First-principles data

Q: What does SCAN give for low-temperature Li3AsO4 (+1.2% strain applied along the [001] axis)?
A: The hole mass (harmonic mean over directions) is 2.943 m_e.